Simulation summary

Al4La3 [Immm] / r2SCAN / average Bader volume per La atom: 27.4 Å^3 / average Bader volume per Al atom: 28.8 Å^3
Zn2Ru2YC [P4/mmm] / r2SCAN / average Bader volume per Y atom: 15.4 Å^3 / average Bader volume per Ru atom: 16.6 Å^3 / average Bader volume per Zn atom: 15.6 Å^3 / average Bader volume per C atom: 10.0 Å^3